| crystal | case | theory | remark | calculated VBM–CBM gap [eV] |
|---|---|---|---|---|
| Zr2S2SeTe | ultrathin sheet | BLYP | doubtful: the gap is so narrow that the bands may be crossed or inverted | 0.06 |